With r2SCAN, we obtain for ordered InAs0.5Sb0.5 (I-42d) an a of 6.348 angstrom and a c-axis length of 12.60 angstrom.